| Formula | Space group | Case | Method | Remark | Substitutional energy [eV] |
|---|---|---|---|---|---|
| PPd5Sn | P4/mmm | Ge(Sn), 1 out of 4 | OFR2 | doubtful: it includes the strain energy of another functional's geometry | 0.68 |
| GaIr3Y2 | R-3m | Al(Ga), 1 out of 4 | PET-OMAD-S (machine-learned potential) | - | -0.35 |
| PRu2SiSr | I4mm | Mn(Ru), 1 out of 10 | PBEsol | - | 0.87 |
| SrLaCu2As2 | P-3m1 | Sc substituting for Sr, 1 in 4 | PET-OMat-S (machine-learned potential) | - | 0.89 |
| Li2TiTeO6 | R3 | Cd substituting for Li (3-fold site), 1 in 8 | PBEsol | - | 2.96 |
| CaCu2O3 | Pmmn | Ga(Cu), 1 out of 16 | SevenNet-0 (machine-learned potential) | - | -2.25 |
| Cr23C6 | Fm-3m | Re substituting for Cr (12-fold site), 1 in 23 | PET-OMat-S (machine-learned potential) | - | 0.55 |
| AlPd | P213 | Nb(Al), 1 out of 16 | HSE06 | doubtful | 1.92 |
| InIr8La3 | R3m | Ge(In), 1 out of 4 | MS-B86bl | doubtful: it includes the strain energy of another functional's geometry | 0.29 |
| AuC2Ti4Zn | P-6m2 | B(C), 1 out of 8 | MACE-MPA-0 (machine-learned potential) | - | 1.35 |
| Sr3SiO | Pnma | As substituting for Si, 1 in 8 | PET-OMat-S (machine-learned potential) | - | -1.48 |
| Cu2GeTe4Zn | I-4 | Ir(Cu) (site 2 of 2), 1 out of 8 | r2SCAN | doubtful | 1.58 |